According to HSE, a nearest-neighbor Sc_Hf–Y_Hf pair in HfZrO4 (#7) (polar orthorhombic phase, Hf and Zr in alternate (001) planes, charge -1, spin 1/2, about C1 symmetry, nucleus: Sc with 7 O at 2.05 to 2.32 Å, part of the defect, 2.05 Å from the atom with the most spin) (remark: not checked against measurements; this charge is never the stable one) has a quadrupole coupling eQVzz/h of ⁴⁵Sc of 17.7 MHz and a field-gradient asymmetry η of 0.71.

At the HSE level, Sc on Si's site next to interstitial O in 4H-SiC (P63mc) (4H polytype, charge 0, spin 1/2, on the quasi-cubic site of Si, about Cs symmetry, nucleus: Sc with 1 O at 2.03 Å and 5 C at 2.08 to 2.77 Å, part of the defect, 2.42 Å from the atom with the most spin) (remark: not checked against measurements) shows a quadrupole coupling eQVzz/h of ⁴⁵Sc of -40.7 MHz and a field-gradient asymmetry η of 0.43.

According to DD-PBE0 on HSE06 geometries, a nearest-neighbor Nb_Hf–Sc_Hf pair in monoclinic HfO2 (charge -1, spin 1/2, about C1 symmetry, nucleus: Sc with 7 O at 2.06 to 2.31 Å, part of the defect, 3.85 Å from the atom with the most spin) (remark: not checked against measurements) has a quadrupole coupling eQVzz/h of ⁴⁵Sc of -8.51 MHz.